First-principles data

We ran DFT-r2SCAN on Bi5Cu3I12 (R3, no. 146) (spin-restricted) and found that its density is 5.83 g/cm³ and its cohesive energy is 2.23 eV/atom.

We ran DFT-r2SCAN on ClGd2O4Sc (I4mm, no. 107) and found that its density is 5.71 g/cm³, its energy above competing phases is 121 meV/atom and its cohesive energy is 6.61 eV/atom.

When B12HTa5 (P1, no. 1) (spin-restricted) is calculated with DFT-r2SCAN, the density is 10.67 g/cm³, the cohesive energy is 7.06 eV/atom and the states at Fermi level is 0.159 per eV per atom.

We ran DFT-r2SCAN on CaRhSi (P213, no. 198) and found that its density is 4.54 g/cm³, its energy above competing phases is 123 meV/atom, its cohesive energy is 4.85 eV/atom and its states at Fermi level is 0.77 per eV per atom.